Task: estimate the transition-state theory on rev-vdW-DF2//r2SCAN+rVV10 result for MoO2Cl2 adsorbed on a full inhibitor layer of 1-hexyne (bound by BuCCH → C6H9* + ½ H2; 5.9 per nm²) on bare Mo(110) (1.54 nm² cell, gas at 10 Pa) (remark: not checked against measurements; with estimated vibrations).
Answer: log10 of the equilibrium fractional coverage by the intact molecule at 400 °C, ignoring reactions -10.5

Task: estimate the transition-state theory on r2SCAN+rVV10 result for tricarbonyl(trimethylenemethane)ruthenium adsorbed on clean W(110) (1.13 nm² cell, gas at 10 Pa) (remark: the adsorbed molecule has a nearly broken bond).
Answer: log10 of the equilibrium fractional coverage by the intact molecule at 250 °C, ignoring reactions 0.0